First-principles data

crystal; symmetry; method; electron mass (in the ab plane) [m_e]; electron mass (along c) [m_e]
NaNbTe2; P63/mmc; r2SCAN+rVV10; 0.72; 0.40
La3ZnAlS7; P63; r2SCAN; 0.91; 3.1